Calculated properties

- D019 SnNi₃: LAK (remark: not checked against measurements) spin-summed Fermi surface area 23.9 Å⁻², average Fermi velocity 4.19 ×10⁵ m/s, N(E_F) 0.533 states/(eV atom)
- intermetallic Li₂AgIn (F-43m, #216): TASK (remark: not checked against measurements) spin-summed Fermi surface area 31.1 Å⁻², average Fermi velocity 12.1 ×10⁵ m/s, N(E_F) 0.289 states/(eV atom)
- intermetallic RhBe (Pm-3m, #221): RPBE (remark: not checked against measurements) spin-summed Fermi surface area 55.5 Å⁻², average Fermi velocity 7.86 ×10⁵ m/s, N(E_F) 0.729 states/(eV atom)
- bcc magnesium metal: LAK (remark: not checked against measurements; the lattice has imaginary phonons at 295 K in one or more functionals) spin-summed Fermi surface area 33.2 Å⁻², average Fermi velocity 12.8 ×10⁵ m/s, N(E_F) 0.378 states/(eV atom)
- yttrium copper silicide YCu₂Si₂ (I4/mmm, #139): r2SCAN + spin-orbit coupling (remark: not checked against measurements) spin-summed Fermi surface area 19.1 Å⁻², average Fermi velocity 8.34 ×10⁵ m/s, N(E_F) 0.234 states/(eV atom)
- γ-CuTi (P4/nmm, #129): LAK (remark: not checked against measurements) spin-summed Fermi surface area 25.4 Å⁻², average Fermi velocity 4.37 ×10⁵ m/s, N(E_F) 0.552 states/(eV atom)
- epsilon-Cu3Sn (Pmmn), with the a axis shorter than b: PBEsol (remark: not checked against measurements) spin-summed Fermi surface area 31.8 Å⁻², average Fermi velocity 10.8 ×10⁵ m/s, N(E_F) 0.259 states/(eV atom)
- fluorite-type Ga₂Pt: HSE06 (remark: not checked against measurements) spin-summed Fermi surface area 37.7 Å⁻², average Fermi velocity 13.4 ×10⁵ m/s, N(E_F) 0.316 states/(eV atom)
- intermetallic Al₅Mo (R-3c, #167): RPBE (remark: not checked against measurements) spin-summed Fermi surface area 13.9 Å⁻², average Fermi velocity 6.48 ×10⁵ m/s, N(E_F) 0.254 states/(eV atom)
- D019 Rh₃Mo: r2SCAN (remark: not checked against measurements) spin-summed Fermi surface area 34.0 Å⁻², average Fermi velocity 4.40 ×10⁵ m/s, N(E_F) 0.830 states/(eV atom)
- B2 PdBe (Pm-3m): r2SCAN + spin-orbit coupling (remark: not checked against measurements; the lattice has imaginary phonons at 295 K in one or more functionals) spin-summed Fermi surface area 38.1 Å⁻², average Fermi velocity 8.58 ×10⁵ m/s, N(E_F) 0.517 states/(eV atom)
- Heusler AlHfPd₂: RPBE (remark: not checked against measurements; the lattice has imaginary phonons at 295 K in one or more functionals) spin-summed Fermi surface area 27.0 Å⁻², average Fermi velocity 5.08 ×10⁵ m/s, N(E_F) 0.593 states/(eV atom)
- PdIn (Pm-3m): r2SCAN (VASP) (remark: not checked against measurements) spin-summed Fermi surface area 33.8 Å⁻², average Fermi velocity 11.9 ×10⁵ m/s, N(E_F) 0.307 states/(eV atom)
- LuGa3 (Pm-3m): r2SCAN (remark: not checked against measurements) spin-summed Fermi surface area 33.6 Å⁻², average Fermi velocity 10.5 ×10⁵ m/s, N(E_F) 0.415 states/(eV atom)
- strontium nickel germanide SrNi₃Ge₂ (P6₃/mmc, #194): RPBE (remark: not checked against measurements) spin-summed Fermi surface area 22.9 Å⁻², average Fermi velocity 5.74 ×10⁵ m/s, N(E_F) 0.500 states/(eV atom)
- Re3N (P-6m2): PBEsol (remark: not checked against measurements) spin-summed Fermi surface area 36.6 Å⁻², average Fermi velocity 6.61 ×10⁵ m/s, N(E_F) 0.426 states/(eV atom)